DFT results

crystal & symmetry & case & functional & remark & result & expt. \\
\hline
Ga2 N3 Y1 & P3m1 & neutral missing Ga atom (site 1 of 2), 24-atom supercell & hybrid DFT (HSE06) & doubtful & calculated width of the largest electronic gap close to E$_F$ 1.259 eV & - \\
N2 Ni1 O6 & Pa$\bar{3}$ & Si on the N site, 1 out of 8 & DFT (PBE) & - & calculated width of the largest electronic gap close to E$_F$ 0.864 eV; calculated HOMO-LUMO energy gap ΔE$_{HL}$ 0.100 eV & - \\
Ga1 In1 O3 & Cm & Si on the In site (6-fold site), 1 out of 6 & DFT (PBEsol) & - & calculated width of the largest electronic gap close to E$_F$ 1.180 eV; calculated HOMO-LUMO energy gap ΔE$_{HL}$ 0.000 eV & undoped Ga1 In1 O3 (β-Ga2O3 type, C2/m): band gap = 3.3 eV (approximate) \\
S1 Se1 Zr1 & Imma & - & HSEsol & - & calculated width of the largest electronic gap close to E$_F$ 0.677 eV; calculated HOMO-LUMO energy gap ΔE$_{HL}$ 0.677 eV & S1 Se1 Zr1 (P-3m1): band gap = 1.46 eV (single crystal, n-type, approximate) \\